Calculated properties

Formula & System & Theory & Remark & Result \\
\hline
parallel MgCl₂-on-ZrS₂ heterobilayer sliding from the AbC AbC to the AbC BcA configuration & sites lettered from the bottom, anions in capitals, strained to a common lattice & r2SCAN+rVV10 & not checked against measurements & lattice parameter a 3.654 Å; biaxial lattice strain on ZrS₂ -0.63 %; biaxial lattice strain on MgCl₂ 1.13 %; change in the potential step ΔV = V(vacuum above) − V(vacuum below) -35.2 mV; switchable 2D polarisation (half the magnitude of the change in vertical dipole per unit area) 0.156 pC/m; E_bind in the AbC AbC stacking 13.19 meV/Å² \\
PtSe₂-supported ZrSSe layer (Se-Zr-S bottom to top) under the AbC AbC → AbC BcA sliding transition & sites lettered from the bottom, anions in capitals, strained to a common lattice & optB86b-vdW & not checked against measurements & lattice parameter a 3.709 Å; change in the potential step ΔV = V(vacuum above) − V(vacuum below) 4.6 mV; switchable 2D polarisation (half the magnitude of the change in vertical dipole per unit area) 0.021 pC/m \\
a 6-layer stack of MoS2 in AbA BcB AbA CaC AbA BcB stacking & sites lettered from the bottom, anions in capitals & r2SCAN+rVV10 & - & lattice constant (fixed at the monolayer value) 3.171 Å; potential step (top vacuum minus bottom vacuum) -54.2 mV; out-of-plane polarization P_2D (positive upward) -0.480 pC/m \\
parallel GaSe bilayer along the AbbA BccB → AbbA CaaC sliding path & under a vertical pressure of 8 GPa, sites lettered from the bottom, anions in capitals & r2SCAN+rVV10 & not checked against measurements & lattice constant (fixed at the monolayer value) 3.751 Å; change in the potential step ΔV = V(vacuum above) − V(vacuum below) 116.8 mV; switchable 2D polarisation (half the magnitude of the change in vertical dipole per unit area) 0.517 pC/m; interlayer slip barrier 79.51 meV per unit cell; barrier height per unit area along the sliding path 6.525 meV/Å²; 2D elastic stiffness constant C11 of the monolayer 84.3 N/m \\
1L Ga₂SeTe₂ (α-In₂Se₃ prototype, bottom→top Te-Ga-Se-Ga-Te) & relaxed from a polar start, fourfold metal below and sixfold above & r2SCAN & not checked against measurements; the polar form is unstable; another form is lower than the polar one & lattice parameter a 4.050 Å; separation of the two outermost atomic planes 6.52 Å; vertical position of the middle anion relative to the mean of the two metal heights (positive up) 0.389 Å; out-of-plane polarization P_2D (positive upward) -8.1 pC/m; electrostatic potential difference (top vacuum minus bottom vacuum) -0.915 V \\
a bilayer of MoSSe (S-Mo-Se from the bottom) on MoSSe (Se-Mo-S from the bottom) sliding from AbA BcB to AbA CaC stacking & under a vertical pressure of 4 GPa, sites lettered from the bottom, anions in capitals & LDA & not checked against measurements & lattice constant (fixed at the monolayer value) 3.182 Å; change in the potential step ΔV = V(vacuum above) − V(vacuum below) 307.2 mV; switchable 2D polarisation (half the magnitude of the change in vertical dipole per unit area) 1.360 pC/m; interlayer slip barrier 47.68 meV per unit cell; barrier height per unit area along the sliding path 5.439 meV/Å²; interlayer shear strength 1488 MPa \\
a bilayer of GaSe-type Ga2SSe (S-Ga-Ga-Se from the bottom) sliding from AbbA BaaB to AbbA CbbC stacking & sites lettered from the bottom, anions in capitals & rev-vdW-DF2 & not checked against measurements & lattice constant (fixed at the monolayer value) 3.693 Å; change in the potential step ΔV = V(vacuum above) − V(vacuum below) -0.5 mV; switchable 2D polarisation (half the magnitude of the change in vertical dipole per unit area) 0.002 pC/m \\